Computed values

formula & symmetry & system & functional & remark & result \\
\hline
Hg2Zn2SeTe3 & Pm & neutral Hg vacancy (site 4 of 4), 32-atom cell, from the pure elements & LDA & doubtful: it includes the strain energy of another functional's geometry & defect formation energy 1.7 eV \\
Fe-Ru-Al compound FeRu$_3$Al$_{12}$ & Amm2 & - & PBEsol & - & power reflection coefficient at 589 nm 47.55 %; optical constant n at 589 nm 4.714; imaginary refractive index (589 nm) 1.817; optical constant n at 193 nm 1.195; imaginary refractive index (193 nm) 2.616 \\
Zr$_2$Sn$_2$S$_7$Se & Pm & nanosheet, 1 layer & rVV10 & doubtful & CBM depth below vacuum 6.3 eV \\
TlCdAsBr$_6$(11-20) surface & P312 & 10.4 Å film & HSE06 & - & calculated E$_g$ 4.0 eV \\